- Sr₂OTe (P4/nmm), in the Ba₂OTe lattice: G0W0+BSE 589 nm refractive index with excitonic contributions included 2.359
- yttrium monoaluminate (Imma), -3% strain along [100], no Poisson relaxation: HSE06+BSE 589 nm refractive index with excitonic contributions included 2.065; vs measured: unstrained YAlO3 (perovskite): refractive index = 1.94 (emission peak 347 nm)
- CsCl-type CsI (Pm-3m): HSE06+BSE 589 nm refractive index with excitonic contributions included 2.011; vs measured: refractive index = 1.8 (298 K, unactivated)
- Mg2SSe (R-3m), at 10 GPa: HSE06+BSE 589 nm refractive index with excitonic contributions included 2.584
- beryllium zinc selenide (BeZnSe₂) (P-4m2), uniaxially strained by -2% along [001]: HSE06+BSE 589 nm refractive index with excitonic contributions included 2.739
- CaCs₂Cl₂I₂ (I4/mmm), uniaxially strained by +1.5% along [100]: HSE06+BSE 589 nm refractive index with excitonic contributions included 1.921
- AlBN2 (R3m), at 6 GPa: HSE06+BSE 589 nm refractive index with excitonic contributions included 2.224
- ordered Ga₀.₂₅Al₀.₇₅N (C2/m), under 12 GPa: HSE06+BSE 589 nm refractive index with excitonic contributions included 2.350
- calcium magnesium oxide (Ca₃MgO₄) (Cmmm): HSE06+BSE 589 nm refractive index with excitonic contributions included 2.012
- beryllium cadmium oxide (BeCdO₂) (I-42d), under 12 GPa: G0W0+BSE 589 nm refractive index with excitonic contributions included 2.090
- Li₃ClI₂ (Imm2), -0.75% biaxial strain parallel to (001): HSE06+BSE 589 nm refractive index with excitonic contributions included 1.986
- In₂BaS₂Se₂ (Cccm): HSE06+BSE 589 nm refractive index with excitonic contributions included 2.657